Computed values

r2SCAN run on Al2WO6 (space group P-31m), (10-10) surface, ending in AlO2 over WO2 finished: half the trace of the surface stress tensor (tensile positive) = 1.7 N/m